{"formula": "α-cristobalite SiO2(101) surface with 4.9 single silanol groups per nm²", "case": "band of the O-H stretch of OH bonded to Ru and Si (one mode per cell) at the reacting site before the step O-Ru(C5H5)* + H2O → O-Ru(OH)* + CpH (earlier: RuCp2 binds at O-H and loses Cp as CpH), 1.6 nm² supercell", "xc": "DFT (PBEsol)", "remark": "not checked against measurements; rough, from few k-points", "in-plane infrared intensity I_x + I_y per cell [km/mol]": 73}